Computed values

Task: estimate the r2SCAN result for SnMoTe₄ in P6̄m2.
Answer: near-Fermi-level density of states (DOS, window half-width ≈ 0.2 eV) 0.356 states/eV per atom

Q: What does PBE give for HfGeSi2O8 in I-4m2 (remark: doubtful: it includes the strain energy of another functional's geometry)?
A: The formation energy is -2.43 eV/atom.